Simulation summary

1. unmodified RuAl (110) surface, ordered monolayer of the thiol C12H10S (R-SH → RS* + ½ H2, R = biphenyl-4-yl), 3.99 molecules per nm², 2 per cell: r²SCAN+rVV10 on rev-vdW-DF2 geometries (remark: not checked against measurements; r2SCAN+rVV10's magnetism here may be an artefact) reaction energy per molecule relative to the uncoated surface and gas-phase molecules (negative = favorable) -2.90 eV, WF of the uncoated surface 4.81 eV
2. F-decorated V_O near the interface between the (001) face of monoclinic HfO2 and amorphous SiO2, 6.2 Å into the amorphous SiO2 from interface 1: DFT (r2SCAN) (remark: one site in one model; not checked against measurements) binding energy (positive if bound) relative to interstitial F 4.7 Å into the amorphous SiO2 (Fermi level at mid-gap of monoclinic HfO2) 2.53 eV, binding energy (positive if bound) relative to interstitial F 4.7 Å into the amorphous SiO2 (Fermi level at the CBM of monoclinic HfO2) -0.32 eV
3. unmodified AlN (10-10) surface, ordered monolayer of the alcohol C4H10O (R-OH → RO* + H*, R = butyl, H* on a surface anion): optB88-vdW on rev-vdW-DF2 geometries (remark: this kind of calculation missed its lab check) packing density with the lowest energy per molecule among 2.59, 3.24 and 4.32 3.24 molecules/nm²
4. inward diffusion of N at the stepped Rh(211) surface, the most weakly bound atom of an adsorbed layer of 9.9 N atoms/nm² (7 per cell), with the others left on the surface, from its most stable site on the surface to that up to 2.15 Å deep: BEEF-vdW on rescaled rev-vdW-DF2 geometries (remark: not checked against measurements; metastable, as a structure with two adatoms bonded lies lower; a whole plane shifted sideways, so it may depend on the slab's size) overall energy barrier without zero-point correction 0.83 eV
5. surface obtained by adding 14.2 O atoms per nm² to bare W(110), recoil ejection of O from the surface, kick along the outward normal to the O atom, which has 3 O-W bonds to the surface and is outermost, 0.85 nm² cell at 0 K: r²SCAN molecular dynamics (remark: this method missed its lab check on differences between elements' cohesive energies; from the kinematics of one elastic head-on hit from behind, so not a sputtering threshold) lowest helium-ion bombardment energy capable of producing the threshold recoil 11.0 eV, lowest neon-ion bombardment energy capable of producing the threshold recoil 7.12 eV, lowest argon-ion bombardment energy capable of producing the threshold recoil 8.61 eV, lowest krypton-ion bombardment energy capable of producing the threshold recoil 13.1 eV, lowest xenon-ion bombardment energy capable of producing the threshold recoil 18.1 eV, knock-on threshold (incident electron energy) 48.9 keV
6. Si2N2O (Cmc21), vanadium (V, which isn't a vacancy) on Si's site, charge -2, spin 3/2, about C1 symmetry, nucleus: V with 1 O at 1.92 Å and 3 N at 2.04 to 2.05 Å, part of the defect and with the most spin: DD-PBE0 on HSE06 geometries integrated spin magnetization in the atom's Voronoi volume 2.639 electrons
7. bare La2O3(0001) in its hexagonal polymorph, ordered monolayer of the amine C10H6F17N (R-NH2 → RNH2*, R = 1H,1H,2H,2H-perfluorodecyl), 3.74 molecules per nm², 2 per cell: BEEF-vdW on rev-vdW-DF2 geometries (remark: this kind of calculation missed its lab check; such changes were mostly too negative) Φ_coated − Φ_uncoated (step in E_vac at zero band bending) -0.33 eV
8. otherwise bare Si0.5Ge0.5(001)-2×1 surface, biaxially strained by −2.0% to match the in-plane lattice of Si, reaction CH2* → CH* + H* (decomposition of an adsorbed fragment; the group's H moves to a surface Ge atom that is bonded to its site) bridging neighbouring atoms of two dimers in one row (Si and Si), 2.36 nm² cell: RPBE//r²SCAN+rVV10 (remark: not checked against measurements; a state with two lone dangling bonds may have a lower, spin-polarized form; may include a dimer's change of tilt; one random arrangement of the alloy; other bonds change too; the path was followed in a higher electronic state) reaction energy, E(products) − E(reactants) 0.95 eV